## Ag3CdPt6 (space group Pm, No. 6), (010)-plane biaxial strain: +0.75%
PET-OMAD-S (machine-learned potential) results
remark: without LO-TO splitting
ω_max(Γ): 210 cm-1

## BiCa2Sb2 (space group Immm, No. 71), +2.4% biaxial strain parallel to (100), zero out-of-plane strain
HSE06 hybrid DFT results
softest optical mode frequency at q = 0 (negative if unstable): 53.49 cm-1